Formula; Functional; Remark; Result
film of amorphous Hf2P2O9 on GaN; r2SCAN with hybrid band edges; a learned potential made the glass; valence band offset (barrier for holes from GaN into Hf2P2O9) 1.748 eV
rhombohedral IrF3(10-14)/trigonal Te(10-10) interface; r2SCAN+rVV10 with HSE06 band edges; -; "VBO (IrF3 relative to Te) -0.84 eV; CBO (IrF3 relative to Te) 1.98 eV"
P-3m1 La2O2Se(01-11) on P4/nmm SrHCl(001); r2SCAN+rVV10 with HSE06 band edges; -; "VBO (La2O2Se relative to SrHCl) 1.15 eV; CBO (La2O2Se relative to SrHCl) -0.63 eV"
P4/mmm FePt(001) on Fd-3m LaMg2(100); r2SCAN+rVV10; -; "work of separation (WoS) 3.60 J/m2; shortest film–substrate distance 2.58 Å; ΔΦ (FePt relative to LaMg2) 1.98 eV"
orthorhombic PtSi(101)/hexagonal Hf(0001) interface; r2SCAN+rVV10; -; "work of separation (WoS) 4.26 J/m2; shortest film–substrate distance 2.59 Å; ΔΦ (PtSi relative to Hf) 0.44 eV"
In0.125Al0.875As/In0.4375Ga0.5625As on GaAs(001); HSE06 + spin-orbit coupling; -; "CBO (In0.4375Ga0.5625As relative to In0.125Al0.875As) -0.506 eV; VBO (In0.125Al0.875As relative to In0.4375Ga0.5625As) -0.578 eV; computed band gap E_g of In0.125Al0.875As 1.869 eV; computed band gap E_g of In0.4375Ga0.5625As 0.784 eV"
β-MoTe2(001)/tetragonal PtS(100) interface; r2SCAN+rVV10; this method failed a lab check: work of separation; work of separation (WoS) 1.01 J/m2
film of amorphous Nd2O3 on GaN; r2SCAN with hybrid band edges; "a learned potential made the glass; this method failed a lab check: barrier for electrons; 4f levels left out"; conduction band offset (Nd2O3 minus GaN) 1.669 eV
orthorhombic ScAlN2(010) [wurtzite (10-10)]/monoclinic HfZrO4(001) [ferroelectric hafnia (100)] interface; r2SCAN+rVV10 with HSE06 band edges; -; "VBO (ScAlN2 relative to HfZrO4) 2.00 eV; CBO (ScAlN2 relative to HfZrO4) 0.49 eV"
I41/amd TiO2(112) on P63mc ZnO(11-20); r2SCAN+rVV10; -; "work of separation (WoS) 1.63 J/m2; shortest film–substrate distance 1.91 Å; interfacial dipole 1.20 eV"
film of HfSi on Si(111); r²SCAN; -; interfacial energy σ 0.96 J/m2
Rh(001) in contact with ZrO2(111) (baddeleyite structure); r2SCAN+rVV10; -; equilibrium interfacial distance d_0 1.52 Å